DFT results

1. Si (Fd-3m) doped with 0.463 at.% substitutional N (2.3×10²⁰ cm⁻³), neutral dopants in a periodic supercell, lattice constants fixed at the undoped r2SCAN values, 3m site symmetry, without SOC: LAK on r2SCAN geometries (remark: not checked against measurements; another form is close in energy, and other methods may prefer it) CBM weight on N 1.3 %, CBM exchange splitting ΔEex (minority − majority) -0.038 eV